As$_4$BeMgSi$_2$ (No. 82) was studied in r2SCAN, where its lattice thermal conductivity along a at 300 K by the Boltzmann equation in r2SCAN equals 30.64 W/(m K), its lattice thermal conductivity along b at 300 K by the Boltzmann equation in r2SCAN equals 30.64 W/(m K), its lattice thermal conductivity along c at 300 K by the Boltzmann equation in r2SCAN equals 30.54 W/(m K), its free path beyond which half of the heat is carried at 300 K by the Boltzmann equation in r2SCAN equals 201.5 nm, its mean lattice thermal conductivity with one isotope of each element at 300 K by the Boltzmann equation in r2SCAN equals 30.91 W/(m K) and its share of the heat-carrying phonons' scattering that is by four-phonon collisions at 300 K by the Boltzmann equation in r2SCAN equals 9.8 %. Be$_2$CuGaSe$_4$ (No. 121) was studied in r2SCAN, where its lattice thermal conductivity along a at 300 K by the Boltzmann equation in r2SCAN equals 17.82 W/(m K), its lattice thermal conductivity along b at 300 K by the Boltzmann equation in r2SCAN equals 17.82 W/(m K), its lattice thermal conductivity along c at 300 K by the Boltzmann equation in r2SCAN equals 15.25 W/(m K), its free path beyond which half of the heat is carried at 300 K by the Boltzmann equation in r2SCAN equals 177.7 nm, its mean lattice thermal conductivity with one isotope of each element at 300 K by the Boltzmann equation in r2SCAN equals 17.69 W/(m K) and its share of the heat-carrying phonons' scattering that is by four-phonon collisions at 300 K by the Boltzmann equation in r2SCAN equals 9.3 %. 3C-SiC (F-43m) was studied in r2SCAN, where its lattice thermal conductivity along a at 300 K by the Boltzmann equation in r2SCAN equals 491.53 W/(m K), its lattice thermal conductivity along b at 300 K by the Boltzmann equation in r2SCAN equals 491.53 W/(m K), its lattice thermal conductivity along c at 300 K by the Boltzmann equation in r2SCAN equals 491.53 W/(m K), its free path beyond which half of the heat is carried at 300 K by the Boltzmann equation in r2SCAN equals 514.3 nm, its mean lattice thermal conductivity with one isotope of each element at 300 K by the Boltzmann equation in r2SCAN equals 571.80 W/(m K) and its share of the heat-carrying phonons' scattering that is by four-phonon collisions at 300 K by the Boltzmann equation in r2SCAN equals 1.3 %. Experiment gives it a thermal conductivity of 5 W/(cm K) (β (cubic, 3C)) and a thermal conductivity of 490 W/(m K) (β (3C), single crystal, 300 K). Within r2SCAN, C$_3$Hf$_4$Pd (No. 166) (remark: without scattering by electrons; metallic, and in good metals electrons carry most of the heat; the lattice part leaves out scattering by electrons, so may be too high) is found to have a lattice thermal conductivity along a at 300 K by the Boltzmann equation in r2SCAN of 6.56 W/(m K), a lattice thermal conductivity along b at 300 K by the Boltzmann equation in r2SCAN of 6.56 W/(m K), a lattice thermal conductivity along c at 300 K by the Boltzmann equation in r2SCAN of 2.56 W/(m K), a mean lattice thermal conductivity with one isotope of each element at 300 K by the Boltzmann equation in r2SCAN of 5.35 W/(m K) and a lattice thermal conductivity in its best direction at 300 K by the Boltzmann equation in r2SCAN of 6.56 W/(m K).